Computed values

orthorhombic FeB₂ (#59) (on the lattice of RuB2) was studied in DFT (PBEsol), where its softest optical mode frequency at q = 0 (negative if unstable) equals 169.4 1/cm.